{"formula": "monticellite (calcium magnesium orthosilicate)", "xc": "r²SCAN0", "calculated minimum vertical gap between the valence and conduction bands [eV]": 7.75, "density [g/cm3]": 3.10, "decomposition energy (negative if stable) [meV atom⁻¹]": -15, "experimental value": "density 3.046 g/cm³ (monticellite, 298 K)"}
{"formula": "anti-Th3P4-type Gd4Sb3", "case": "(111) surface", "xc": "r²SCAN+rVV10", "surface energy per unit area [J/m^2]": 1.24}
{"formula": "tetragonal AlZr2", "sg": "No. 140", "case": "(103) surface", "xc": "r²SCAN", "workfunction [eV]": 3.68}
{"formula": "orthorhombic Sn2SrO3", "sg": "No. 54", "xc": "DD-RSH-CAM with spin-orbit coupling", "calculated DD-RSH-CAM E_g(min. direct) − E_g(fundamental) [eV]": 0.34}
{"formula": "CaNbO4", "sg": "P-1", "case": "(110) surface", "xc": "the study of adsorption in HSE06 (starting from r²SCAN's structures)", "OH adsorption energy (HSE06) [eV]": 0.87}
{"formula": "monoclinic Zn23HgMg12O36", "sg": "No. 8", "xc": "r²SCANh", "calculated energy gap including spin-orbit interaction [eV]": 2.63, "density [g/cm3]": 5.00, "decomposition energy (negative if stable) [meV atom⁻¹]": 59}
{"formula": "Hf3C2N", "sg": "P-3m1", "xc": "r²SCAN", "G [GPa]": 201, "Young's modulus [GPa]": 479}
{"formula": "triclinic InZn3AgS5", "sg": "No. 1", "case": "Co at an interstitial site (Co_i)", "xc": "r²SCAN, against HSE06's band edges", "donor transition level below the conduction band minimum [eV]": 0.37, "deepest defect transition level, from the nearer of the VBM and CBM [eV]": 0.69}